Calculated properties

orthorhombic WMoO₆ (Amm2, orthorhombic) was studied in r²SCAN, where its E_hull equals 7 meV/atom, its cohesive energy of the solid equals 6.01 eV per atom, its ρ equals 5.53 g cm⁻³ and its formation energy E_f calculated with spin–orbit coupling (SOC) equals -2.176 eV per atom. A chromium-on-copper substitution (CrCu) in tetragonal Cu₂HgO₄ (I4₁/a, tetragonal) was studied in r2SCAN with HSE06 band edges (remark: further charges may be stable), where its unpaired-electron count n_unp at a net charge of +3 equals 0.00, its unpaired-electron count n_unp at a net charge of +2 equals 1 and its unpaired-electron count n_unp at a net charge of +1 equals 2. Within r2SCAN+U, GdNiO2 (C2/m) is found to have an E_hull of 297 meV/atom and a ρ of 6.41 g cm⁻³. Within r2SCAN with HSE06 band edges, Fe on Sr's site in SrSiN2 (P21/c) (in the growth that favours it most) is found to have a defect formation energy at the valence band maximum (q = +3) of 3.24 eV, a defect formation energy at the valence band maximum (q = +1) of 2.29 eV, a defect formation energy at the valence band maximum (q = 0) of 2.77 eV, a defect formation energy at the valence band maximum (q = -1) of 5.16 eV, a defect formation energy at the valence band maximum (q = -2) of 9.26 eV and a defect formation energy at the valence band maximum (q = -3) of 12.56 eV. Within r2SCAN with HSE06 band edges, the oxygen vacancy (VO) in M'-lutetium tantalate (4g site at (0.27, 0.43, -0.0)) (remark: further charges may be stable) is found to have a no-phonon line energy for hole trapping by the defect in charge state 0 of 3.75 eV, a dFC (hole capture, initial charge state 0) of 0.98 eV, a mean energy of the phonons coupled to hole capture by a centre of charge 0 of 52 meV, a lower-bound Huang-Rhys factor for capture of a hole by the defect with charge 0 of 18.9, a classical hole capture barrier from the configuration coordinate diagram (initial charge 0) of 1.95 eV and a peak photon energy emitted if hole capture by the 0 charge state is radiative of 2.77 eV. In experiments on GaP (F-43m), the defect level above the valence band is 0.06 eV (for Mg, acceptor, Ga site, low temperature) and the defect level above the valence band is 0.06 eV (for Mg, acceptor). Within HSE, a magnesium-on-gallium substitution (MgGa) in GaP (gallium(III) phosphide) is found to have an E(0/−) - E_VBM of 0.06 eV and an E_CBM - E(0/−) of 2.21 eV. The (11-20) surface of K3(CO3)F (R-3c) (ending in 2 K over O) was studied in r²SCAN, where its surface energy per unit area equals 0.33 J/m2. Within HSE, an aluminum-on-indium substitution complexed with a zinc-on-indium substitution (AlIn–ZnIn) in bixbyite indium sesquioxide (Ia3̄, cubic) (remark: shallow levels aren't counted) is found to have a minimum stable charge of -1 e. Within HSE, a (011̄2)-oriented rhombohedral LiZr₂(AsO₄)₃ surface (R3̄c, rhombohedral) (terminated by half a layer of Li, with O beneath, from the bulk band edges) is found to have a conduction band minimum below the vacuum level of 3.43 eV. A holmium-on-cadmium substitution (HoCd) in tetragonal AgCuCdSiS₄ (I4̄, tetragonal) (Δμ at the growth limit of lowest defect ΔHf) was studied in r2SCAN with HSE06 band edges, where its formation energy (EF = Eg/2) equals 1.17 eV. Interstitial H in cubic antiperovskite Ca3GeO (Pm-3m) was studied in DD-RSH-CAM, where its E(+/0) - E_VBM equals 0.34 eV and its E_CBM - E(+/0) equals 0.00 eV. A random alloy of Zn2MoO4(Se0.2Te0.8O3) (P21) was studied in r²SCAN, where its enthalpy of mixing equals -0.4 meV/atom, its solid-solution interaction parameter W equals -0.026 eV per shared site, its ρ equals 4.89 g cm⁻³ and its unit-cell volume increase over the Vegard value equals -0.1 %. Within r2SCAN+rVV10 with HSE06 band edges, the boron vacancy (VB) in r-boron monosulfide (remark: further charges may be stable) is found to have an E(0/−) - E_VBM of 0.21 eV, an E_CBM - E(0/−) of 2.75 eV, an E(−/2−) - E_VBM of 2.57 eV and an E_CBM - E(−/2−) of 0.38 eV. The (010) surface of Fe5B6 (Cmmm) (ending in Fe over B and B) was studied in r²SCAN, where its mean specific surface energy equals 2.30 J/m2 and its average of the principal surface stresses (mean of both faces, tension positive) equals 1.9 N/m. Within r²SCAN, diffusion of interstitial antimony in diamond-cubic carbon (1+ charge state, unpaired electrons: 2) (remark: The final single points moved r2SCAN's barrier by +0.16 eV, so it depends on the k-points, or on which electronic state a run finds; If the spin changes on the way, to 0 unpaired electrons, the barrier in r2SCAN could be as low as 5.20 eV; If the spin changes on the way, to 0 unpaired electrons, the barrier in HSE06 could be as low as 5.27 eV) is found to have a three-dimensional diffusion barrier of 6.29 eV. Au on Si's site in diamond cubic Si (Fd-3m) was studied in HSE (remark: at or just beyond a band edge in HSE06), where its E(2+/+) - E_VBM equals -0.08 eV, its E_CBM - E(2+/+) equals 1.23 eV, its E(−/2−) - E_VBM equals 1.18 eV and its E_CBM - E(−/2−) equals -0.04 eV. A magnesium-on-hafnium substitution complexed with a strontium-on-hafnium substitution (MgHf–SrHf) in ferroelectric orthorhombic hafnium dioxide was studied in r²SCAN (remark: the host may rearrange around Mg_Hf–Sr_Hf(0)), where its metastable E(0/−) - E_VBM equals 0.78 eV. Within DD-RSH-CAM, interstitial As in h-BN (P63/mmc) (remark: further charges may be stable) is found to have an E(0/−) - E_VBM of 3.85 eV, an E_CBM - E(0/−) of 2.88 eV, an E(−/3−) - E_VBM of 5.36 eV and an E_CBM - E(−/3−) of 1.38 eV. Within HSE, the (11-1) surface of HoNbO4 (C2/c) (ending in O over Ho, from the bulk band edges) (remark: 4f levels left out) is found to have a conduction band minimum below the vacuum level of 1.43 eV. A nitrogen-on-selenium substitution (NSe) in orthorhombic K₃NbSe₄ (Pnma, orthorhombic) (Wyckoff position 4c at (0.19, 0.25, 0.76), growth conditions giving the defect its lowest formation energy) was studied in r2SCAN+rVV10 with HSE06 band edges (remark: further charges may be stable), where its defect formation energy at the valence band maximum (q = +1) equals 2.63 eV, its defect formation energy at the valence band maximum (q = 0) equals 2.12 eV and its defect formation energy at the valence band maximum (q = -1) equals 3.06 eV. a (0001)-oriented rhombohedral Mn₃TeS₈ surface (R3̄m, rhombohedral) (terminated by 4 S, with Mn₃Te beneath) was studied in r2SCAN+rVV10, where its surface energy per unit area equals 0.17 J/m2. Within RPA+ on HSE06's orbitals, migration of the nitrogen vacancy in AlN (aluminum nitride) (3+ charge state) (remark: not checked against measurements) is found to have a migration barrier for the shortest hop (3.07 Å) of 3.03 eV. Within HSE, Si on Al's site in GaAlN2 (I-42d) is found to have an E(+/0) - E_VBM of 4.18 eV and an E_CBM - E(+/0) of 0.05 eV. A fluorine-on-selenium substitution (FSe) in monoclinic Li₂SnSe₃ (Cc, monoclinic) (4a site (0.29, 0.42, 0.9), most favorable growth conditions for the defect) was studied in r2SCAN+rVV10 with HSE06 band edges, where its defect formation energy at the valence band maximum (q = +1) equals 0.49 eV, its defect formation energy at the valence band maximum (q = 0) equals 1.26 eV and its defect formation energy at the valence band maximum (q = -1) equals 2.55 eV.